First-principles data

Ba2ScTaO6 [Amm2], Cl substituting for O (next to 2 Ta), 1 in 18
functional: RPBE
remark: doubtful: it includes the strain energy of another functional's geometry
substitution energy: 3.3 eV

Ag3Cu3Sn2 [Pmm2, #25]
functional: PBEsol
density of states within about 0.4 eV of the Fermi level: 0.279 states/eV per atom

face-centered cubic Cd, (0 0 1) slab, 13.5 Å film
functional: SCAN
work function: 4.3 eV
observed: Cd (hexagonal close packed, P63/mmc): work function 4.22 eV

RbH2CdOI3 [Cc, #9]
functional: MACE-MPA-0 (machine-learned potential)
formation energy: -1.2 eV per atom